InAl3P4 (P-43m), Na on Al's site, an ordered alloy / DD-RSH-CAM / Na–Al nearest-neighbour bond length for charge +4 2.58 Å / off-centre displacement of the Na atom at charge +4 2.50 Å / Na–P nearest-neighbour bond length for charge +1 2.72 Å / off-centre displacement of the Na atom at charge +1 0.22 Å / Na–P nearest-neighbour bond length for charge 0 2.65 Å / off-centre displacement of the Na atom at charge 0 0.31 Å